evGW0@PBEsol gives zinc aluminate spinel [Fd-3m, cubic] a theoretical min. direct gap of 6.920 eV. r2SCAN meta-GGA gives Zr4Ti4Ag3Au [I4mm, tetragonal] a V/N of 19.1 Å3/atom. MS1 predicts that Ru3Cu2Co2 [C2/m] has a net magnetic moment μ of 0.53 μB/atom. SCAN predicts that K3SbO4 [P-43n, cubic] (remark: doubtful) has a directionally averaged hole effective mass (harmonic mean) of 6.947 m₀. rev-vdW-DF2 predicts that Sb2Se2S [R3m] has an E_f of -0.29 eV atom⁻¹. DFT (PBEsol) gives Mn3WO6 [R-3, rhombohedral] (-1.5% uniaxial strain along [11-20], other dimensions held) (remark: not the ground state; doubtful: the gap is so narrow that the bands may be inverted) a directionally averaged hole effective mass (harmonic mean) of 1.830 m₀. HSE06 hybrid DFT predicts that V5IrSi2 [P-4m2, tetragonal] has a theoretical E_gap of 0.00 eV. PET-OMat-S (machine-learned potential) gives LiUFe4Sb4 [Cmmm] (remark: without LO-TO splitting) a highest phonon wavenumber at q = 0 (without LO–TO splitting) of 230 cm-1.